Calculated properties

With PBEsol+SOC, we obtain for Au at the Al position (Au(Al)) in 2H-copper(I) aluminate (sublattice concentration 1/8) (remark: doubtful) a net spin moment of the cell of 0.398 μB, a largest spin moment on one atom of 0.156 μB and a largest orbital moment on one atom, in size of 0.042 μB. With r²SCAN, we obtain for Mn at the Ti position (Mn(Ti)) in LiNbO3-type zinc metatitanate [R3c, No. 161] (sublattice concentration 1/8) a net spin moment of the cell of 3 μB and a largest spin moment on one atom of 2.610 μB. With r²SCAN, we obtain for In substituting for Ge in GeO2 [Ama2] (1 in 12) a net spin moment of the cell of 1 μB and a largest spin moment on one atom of 0.698 μB. With AM05, we obtain for Sb at the Se position (Sb(Se)) (site 3 of 3) in ordered PbS0.625Se0.375 [Cm, No. 8] (Sb doping level: 16.7%) (remark: doubtful) a net spin moment of the cell of 0.000 μB and a largest spin moment on one atom of 0.000 μB. With GGA-PBEsol, we obtain for Ti at the Sc position (Ti(Sc)) (site 1 of 2) in scandium gallium oxide (ScGaO3) [R3, No. 146] (sublattice concentration 1/8) a net spin moment of the cell of 1 μB and a largest spin moment on one atom of 0.561 μB. Calculations on Bi at the S position (Bi(S)) in monoclinic AgCNS (sublattice concentration 1/8) with GGA-PBEsol yield a net spin moment of the cell of 1 μB and a largest spin moment on one atom of 0.110 μB. With GGA-PBEsol, we obtain for vanadium at the Si position in cubic calcium metasilicate perovskite (sublattice concentration 1/8) a net spin moment of the cell of 0.999 μB and a largest spin moment on one atom of 0.918 μB. Calculations on a neutral vacant Cr site (Va(Cr)) (site 4 of 4) in potassium chromium sulfide (KCr3S5) [C2/m, No. 12] (36-atom simulation cell) with GGA-PBEsol (remark: not the ground state) yield a net spin moment of the cell of 30 μB and a largest spin moment on one atom of 2.701 μB.